Computed values

| Compound | Space group | System | Method | Remark | Result |
|---|---|---|---|---|---|
| GaAlNAs | P3m1 | Va_As^0 (next to 3 Al and 1 Ga), 32-atom host supercell | r2SCAN+D3(BJ) | - | density of states within about 0.4 eV of the Fermi energy 0.122 states/eV per atom |
| Cr3Te2Se | P-6m2 | - | PBE | - | computed band gap 0.0 eV |
| NaAgPtH4 | I-4m2 | - | PBEsol | - | cell volume per atom 11 Å3/atom |
| orthorhombic PtSi | Pnma | (010) surface, t_film = 5.5 Å | PBE | - | mean NN distance 2.403 Å; height difference between the highest and lowest nuclei in the film 3.516 Å; minimum interatomic distance 2.389 Å |
| GaAlPSb | P3m1 | neutral P-on-Ga antisite, 36-atom cell, from the pure elements | PBE | doubtful: it includes the strain energy of another functional's geometry | formation energy E_f 2.0 eV |
| BaAg2SnS4 | I222 | (001) surface, t_film = 8.3 Å | PBEsol+D3(BJ) | doubtful: it includes the strain energy of another functional's geometry | specific surface energy 0.6 J m-2 |
| NbWO4 | Cmmm | (010) surface, 10.5 Å film | PBEsol | - | mean NN distance 1.959 Å; height difference between the highest and lowest nuclei in the film 9.933 Å; minimum interatomic distance 1.888 Å |
| TlIn | Imma | (110) surface, t_film = 11.3 Å | PBE | doubtful | density of states within about 0.2 eV of the Fermi energy 0.549 states/eV per atom |